Computed values

We ran r²SCAN+SOC on Ni substituting for Ge in β-Ge3N4 [P63/m] (16.7% Ni) (remark: doubtful: the moment doesn't fit the electron count, so bands are partly filled on this k-mesh) and found that its total magnetization of the cell is 2.247 Bohr magnetons, its maximum spin magnetic moment on a single atom is 1.253 Bohr magnetons and its highest atom-resolved orbital moment m_L in absolute value is 0.057 Bohr magnetons.

When a neutral As vacancy (site 2 of 6) in Al3In4As6Sb [Cm, #8] (calculated in a cell of 42 atoms) is calculated with PBEsol (remark: doubtful), the total magnetization of the cell is 0.293 Bohr magnetons and the maximum spin magnetic moment on a single atom is 0.022 Bohr magnetons.